formula & space group & functional & smallest direct bandgap in single-shot GW (G₀W₀) with spin–orbit effects [eV] & computed energy difference between the lowest direct and fundamental quasiparticle gaps (G₀W₀ including spin–orbit coupling) [eV] \\
\hline
Cd$_{4}$BeTe$_{5}$ & No. 119 & G0W0 from r²SCAN (with r²SCAN's spin-orbit coupling added) & 1.82 & 0.00 \\
Ba$_{2}$SbI & No. 166 & G0W0 from r²SCAN (with r²SCAN's spin-orbit coupling added) & 1.98 & 0.14 \\
anatase-type tin dioxide & - & G0W0 from r²SCAN (with r²SCAN's spin-orbit coupling added) & 4.40 & 0.47 \\
magnesium germanium nitride (MgGeN$_{2}$) & No. 122 & G0W0 from r²SCAN (with r²SCAN's spin-orbit coupling added) & 4.43 & 0.00 \\